1. InTeS2 (space group R-3m): r²SCAN magnetic moment 0.0 μB per atom
2. BiY₂ (space group I4/mmm): r2SCAN+rVV10 magnetic moment 0.4 μB per atom
3. Ir₂ThSi₂ (space group P4/nmm): r²SCAN magnetic moment 0.0 μB per atom
4. V₄SrO₁₀ (space group P-1): r2SCAN+U (remark: the magnetic order is undecided) magnetic moment 0.1 μB per atom
5. ZnCu₂GeTe₂S₂ (space group Pmn2₁): r2SCAN+rVV10 magnetic moment 0.0 μB per atom
6. Sn₃BaO₄ (space group P-62c): HSE06 magnetic moment 0.0 μB per atom
7. MoFe₂Sr₃O₉ (space group C2/m): r2SCAN+U magnetic moment 0.0 μB per atom
8. LuSc3Mn4Si4 (space group Pm): r2SCAN+rVV10 magnetic moment 0.0 μB per atom
9. Al₂Co₁₅Ce₂ (space group R-3m): r²SCAN magnetic moment 1.1 μB per atom
10. TlY₄S₂ (space group Cmcm): r²SCAN magnetic moment 0.0 μB per atom
11. CaMg6MnO8 (space group P4/mmm): r2SCAN+U magnetic moment 0.0 μB per atom
12. Rh₆ScGe₄ (space group P-6m2): r²SCAN magnetic moment 0.0 μB per atom
13. Fe10Al6B (space group P-31m): r²SCAN magnetic moment 1.4 μB per atom
14. Zn₂MgTe₃ (space group Cmc2₁): r²SCAN magnetic moment 0.0 μB per atom
15. CdBe2Te3 (space group Cc): HSE06 magnetic moment 0.0 μB per atom
16. TaO₅P (space group Pnma): r²SCAN magnetic moment 0.0 μB per atom
17. ZnCo₂Y₂ (space group Immm): PBEsol (remark: the magnetic order is undecided) magnetic moment 0.0 μB per atom
18. Zn₂CuF₅ (space group Cmcm): r²SCAN magnetic moment 0.0 μB per atom
19. P₂Te₂O₉ (space group Cc): r2SCAN+rVV10 magnetic moment 0.0 μB per atom
20. Al₂Ni (space group I4/mmm): r²SCAN magnetic moment 0.0 μB per atom
21. Sc3Ir2Cu (space group Cmmm): r²SCAN magnetic moment 0.0 μB per atom
22. ScTe₅ (space group P2₁/c): r²SCAN magnetic moment 0.0 μB per atom
23. Mn₂SrP₂ (space group I4/mmm): r2SCANh magnetic moment 0.0 μB per atom
24. Tl₂Mg₄La (space group P4₂/mnm): r²SCAN magnetic moment 0.0 μB per atom